Computed values

Calculations on tetragonal La2PtZnN (P4/mmm) with r2SCAN yield a ρ_calc of 8.852 g cm⁻³, a mean nearest-neighbour distance of 2.461 angstrom, an a of 5.119 angstrom, a lattice constant c of 3.954 angstrom and a mean bond length between the Zn site and its 2 nearest neighbours of 1.977 angstrom.
Calculations on In2Ga2PSb3 (P3m1) with r2SCANh yield a theoretical energy band gap of 0.35 eV.
With r2SCAN, we obtain for monoclinic ZnSnSbP (Cc) an average volume per atom of 26.7 Å³/atom.
Calculations on tetragonal Ir2RhZn (I-4m2) with r2SCAN yield a product of resistivity and electron mean free path in the ab plane of 9.921 10⁻¹⁶ Ω m² and a ρ_0λ along c of 13.56 10⁻¹⁶ Ω m².
With HSE06, we obtain for orthorhombic Rb4AuBr3 (Cmmm) (at the lattice parameters of Cs4AuBr3) a theoretical energy band gap of 3.69 eV.
With MACE-MPA-0 (machine-learned potential), we obtain for orthorhombic SrCaMn4P4 (Cmmm) (remark: doubtful: it relaxed to a cell whose proportions differ from the given one's by over 8%) a G_H of 41.62 GPa, a Young's modulus (Voigt–Reuss–Hill average) of 106.8 GPa, a frequency of the highest optical mode at Γ in the computed cell of 350.1 1/cm, a formation energy referenced to the I4/mmm phases of CaMn2P2 and SrMn2P2 of 21.22 meV atom⁻¹, a Poisson's ratio (Voigt–Reuss–Hill average) of 0.282 and an aggregate compressional wave velocity V_P of 5.383 km/s.
Calculations on cubic LiNbIrTl (F-43m) with HSE06 yield a theoretical smallest valence-to-conduction band gap at the same k-point of 1.561 eV.
Calculations on rhombohedral MnSiO3 (R-3) (biaxial ε_∥ = +0.8%, (0001) plane) with PBEsol yield a total magnetic moment per atom of 0.00 μ_B/atom.